Simulation summary

We ran ωB97X-D3(BJ) on the gas-phase protolysis Sc(Me-amd)Cp2 + HI → Sc(Me-amd)CpI + CpH (Me-amd: N,N'-dimethylacetamidinate) and found that its Sc-I distance (new bond in the first product) is 2.70 Å, its Sc-I Mayer bond order (new bond in the first product) is 0.96, its Hirshfeld charge on the Sc in the first product is 0.43 e, its H-C distance (new bond in the second product) is 1.11 Å and its H-C Mayer bond order (new bond in the second product) is 0.92.